Simulation summary

Formula & Space group & System & Functional & Remark & Result \\
\hline
SrCaSn & Pnma & (010)-oriented surface, 10.3 Å thick film & DFT-PBE & - & ionization potential (IP) 2.98 eV \\
GaAlN2 & P3m1 & neutral N vacancy (V_N) (next to 1 Al and 3 Ga), 36 atoms per supercell & DFT-PBE & doubtful: the moment doesn't fit the electron count, so bands are partly filled on this k-mesh & net spin magnetic moment per cell 0.554 μ_B; maximum spin magnetic moment on a single atom 0.059 μ_B \\
Ni2CuSn & Cmcm & (001) surface, 4.3 Å film & DFT (LDA) & - & work function 4.83 eV \\
NbS2 & P63/mmc & sheet, 3 layers & DFT (r2SCAN) & - & mean density of states in a window of roughly ±0.2 eV centred on EF 0.821 states/eV per atom \\
SrC2-I & - & - & HSE06@PBE & - & theoretical energy gap 2.91 eV \\
Ni2Si & Pnma & Al dopant on a Si site (Al_Si), 25% Al-doped & revTPSS & - & mean density of states in a window of roughly ±0.4 eV centred on EF 0.422 states/eV per atom \\
Bi3SbSeTe5 & Cm & - & LAK & - & theoretical min. direct gap 0.296 eV \\
Cd6Se5Te & P1 & neutral Se vacancy (V_Se) (site 3 of 5), relative to the pure elements, supercell of 24 atoms & DFT-PBE & doubtful: it includes the strain energy of another functional's geometry & formation energy E_f 2.46 eV \\